Calculated properties

According to r²SCAN, ScFeCo2 in Fm-3m has a mass density of 6.84 g/cm^3, an atomization energy per atom of 4.73 eV per atom and a density of states at the Fermi level of 0.26 per eV per atom. According to r²SCAN+rVV10, Hg2PtI6 in P21/c has a mass density of 6.77 g/cm^3, an energy relative to competing phases of 27 meV per atom and an atomization energy per atom of 2.06 eV per atom. According to r²SCAN+rVV10, CaCu4As2 in R-3m has a mass density of 6.74 g/cm^3, an energy relative to competing phases of 17 meV per atom, an atomization energy per atom of 3.96 eV per atom and a density of states at the Fermi level of 0.19 per eV per atom. At the GGA-PBE level, CsK4FeO4 in I-4 shows a mass density of 2.32 g/cm^3, an energy relative to competing phases of 76 meV per atom, an atomization energy per atom of 3.36 eV per atom and a density of states at the Fermi level of 0.08 per eV per atom. According to r²SCAN, RbPdAuCl4 in P21/m has a mass density of 4.13 g/cm^3, an energy relative to competing phases of 44 meV per atom and an atomization energy per atom of 2.94 eV per atom. According to r²SCAN+rVV10, TaNb4MoAl2 in P-4m2 has a mass density of 8.64 g/cm^3, an atomization energy per atom of 6.33 eV per atom and a density of states at the Fermi level of 1.21 per eV per atom. According to r²SCAN, Sr2TiO4 in P21/m has a mass density of 4.11 g/cm^3 and an atomization energy per atom of 6.08 eV per atom. Experiment gives Sr2TiO4 (I4/mmm) a density of 4.7 g/cm³. According to r²SCAN, Os2SbAsTe2 in P21 has a mass density of 10.79 g/cm^3, an energy relative to competing phases of 102 meV per atom and an atomization energy per atom of 4.47 eV per atom. At the r²SCAN+rVV10 level, KAlTe2 in I-42d shows a mass density of 3.79 g/cm^3, an energy relative to competing phases of 49 meV per atom and an atomization energy per atom of 3.32 eV per atom. At the r²SCAN+rVV10 level, Na2Te in Fm-3m shows a mass density of 3.04 g/cm^3, an energy relative to competing phases of -202 meV per atom and an atomization energy per atom of 2.69 eV per atom. When Na2Te (Fm-3m) is measured, the density is 2.9 g/cm³ and the cohesive energy is 2.52 eV per atom (heats of formation). At the r²SCAN level, Zr6FeSn2 in P-62m shows a mass density of 7.19 g/cm^3, an atomization energy per atom of 5.42 eV per atom and a density of states at the Fermi level of 0.96 per eV per atom. At the GGA-PBE level, ZrV2H2 in I-4 shows a mass density of 5.90 g/cm^3, an energy relative to competing phases of 63 meV per atom, an atomization energy per atom of 4.58 eV per atom and a density of states at the Fermi level of 0.38 per eV per atom. At the r²SCAN level, Ca3Lu4O9 in C2/m shows a mass density of 7.45 g/cm^3 and an atomization energy per atom of 6.65 eV per atom. At the r²SCAN+U level, Cs2CoPdF6 in P4/mmm shows a mass density of 5.68 g/cm^3 and an energy relative to competing phases of 10 meV per atom. According to r²SCAN, BaNi(CO3)2 in P-31c has a mass density of 4.28 g/cm^3, an energy relative to competing phases of 37 meV per atom and an atomization energy per atom of 5.79 eV per atom. According to r²SCAN, Cs2ZnSiTe4 in C222 has a mass density of 4.99 g/cm^3, an energy relative to competing phases of 77 meV per atom and an atomization energy per atom of 2.78 eV per atom. According to r²SCAN, YSiF7 in P21 has a mass density of 3.73 g/cm^3, an energy relative to competing phases of 10 meV per atom and an atomization energy per atom of 5.55 eV per atom. At the r²SCAN+rVV10 level, RbMn4SbTe3 in Cmcm shows a mass density of 4.58 g/cm^3 and an atomization energy per atom of 3.38 eV per atom. According to r²SCAN+rVV10, MnSb2 in P43212 has a mass density of 5.89 g/cm^3 and an atomization energy per atom of 2.94 eV per atom. According to r²SCAN, inverse spinel CuFe2O4 in Imma has a mass density of 5.42 g/cm^3 and an atomization energy per atom of 4.91 eV per atom. When CuFe2O4 (phase not stated) is measured, the density is 5.4 g/cm³. At the GGA-PBE level, TaGeB in Cmcm shows a mass density of 11.54 g/cm^3, an energy relative to competing phases of 201 meV per atom, an atomization energy per atom of 6.39 eV per atom and a density of states at the Fermi level of 0.15 per eV per atom. At the GGA-PBE level, Hg2GeO4 in Fddd shows a mass density of 7.79 g/cm^3, an energy relative to competing phases of 1 meV per atom and an atomization energy per atom of 3.24 eV per atom. According to r²SCAN, KAlF4 in P4/mbm has a mass density of 3.03 g/cm^3, an energy relative to competing phases of -11 meV per atom and an atomization energy per atom of 4.97 eV per atom. At the r²SCAN+rVV10 level, Hg2AlBr4 in P-1 shows a mass density of 5.82 g/cm^3, an energy relative to competing phases of 2 meV per atom and an atomization energy per atom of 2.46 eV per atom. At the r²SCAN level, WCl4 in Cmmm shows a mass density of 4.24 g/cm^3 and an atomization energy per atom of 3.60 eV per atom. As measured, WCl4 (C2/m) has a cohesive energy of 3.76 eV per atom (heats of formation). As measured, WCl4 (orthorhombic) has a density of 4.624 g/cm³. According to r²SCAN, Ni3In2 in Pmma has a mass density of 8.95 g/cm^3, an energy relative to competing phases of 65 meV per atom, an atomization energy per atom of 3.86 eV per atom and a density of states at the Fermi level of 0.51 per eV per atom. According to r²SCAN+rVV10, CsRbS in P-62m has a mass density of 3.83 g/cm^3 and an atomization energy per atom of 2.83 eV per atom. According to r²SCAN, Cs2CuHgF6 in I4/mmm has a mass density of 6.05 g/cm^3, an energy relative to competing phases of -15 meV per atom and an atomization energy per atom of 3.39 eV per atom. According to r²SCAN, Cs2Tl2Al3F13 in P4mm has a mass density of 5.43 g/cm^3, an energy relative to competing phases of 41 meV per atom and an atomization energy per atom of 4.71 eV per atom. According to r²SCAN, TcOF2 in Cc has a mass density of 4.89 g/cm^3, an energy relative to competing phases of -21 meV per atom and an atomization energy per atom of 4.85 eV per atom. At the r²SCAN level, K2COS2·2H2O in P1 shows a mass density of 1.87 g/cm^3, an energy relative to competing phases of 52 meV per atom and an atomization energy per atom of 3.82 eV per atom. According to r²SCAN, monoclinic Rb2KScF6 has a mass density of 3.36 g/cm^3, an energy relative to competing phases of -15 meV per atom and an atomization energy per atom of 4.73 eV per atom.